r2SCAN+D3(BJ) gives a sheet of SrMg2I6 [C2/m] (1 layer) an E_vac − E_CBM of 2.63 eV. rev-vdW-DF2 gives In at the Sb position in trigonal Ca2Pd6Sb3 [P31m] (1/9 substitution) a DOS within ~0.4 eV of EF of 0.436 states/eV per atom. r2SCAN meta-GGA predicts that the (001) monoclinic Ni2Al5 surface [C2/c] (film 6.6 angstroms in thickness) (remark: doubtful: it includes the strain energy of another functional's geometry) has a γ_surf of 1.59 J m⁻². HSE06+SOC gives RbMgBiCl6 [P312] a calculated largest Eg near the Fermi energy of 3.984 eV and a calculated energy gap between occupied and unoccupied states of 3.984 eV. HSE06 hybrid DFT predicts that Cd at the Ca position in orthorhombic CaScNi2Al4 [Amm2] (1/4 substitution) has a substitutional energy of 0.64 eV. DFT (PBEsol) predicts that monoclinic LaNdAl2O2Se4 [Cm] has a volume of 18.3 Å3/atom. r2SCAN meta-GGA predicts that S substituting for As in CoAsTe [P213] (1 in 16) has a substitutional energy of 0.01 eV. PBEsol+D3 gives tetragonal Zn2SnSe4 [P-42m] (remark: doubtful: it includes the strain energy of another functional's geometry) a ΔEf of -0.48 eV/atom.